First-principles data

Task: estimate the r2SCAN meta-GGA result for Ti-doped Al Σ5 (310)[001] symmetric tilt grain boundary (fcc) (solute replacing Al at 2.4 Å from the GB plane, coverage of 1 atom per 1.01 nm²) (remark: this method missed its lab check; may depend on the cell's size).
Answer: solute binding energy relative to a substitutional site in bulk Al, negative if bound 0.11 eV